Calculated properties

1. β-Si3N4(0001) with 6.0 NH2 and 6.0 NH per nm², Ga atom (in C2H7GaN; bonded to N and C, and to 2 N of the surface) of the adsorbed product of the step N-GaEt2* + NH3 → N-GaEt(NH2)* + C2H6 (earlier: GaEt3 binds at N-H and loses Et as C2H6), coverage 0.67 per nm²: r2SCAN+rVV10 (remark: the product may have lower forms) bond length Ga-N 1.88 Å, bond length Ga-C 2.00 Å, shortest bond length Ga-N (to the surface) 1.94 Å, longest bond length Ga-N (to the surface) 2.07 Å, height above the adsorbate-free surface's top heavy atom 0.3 Å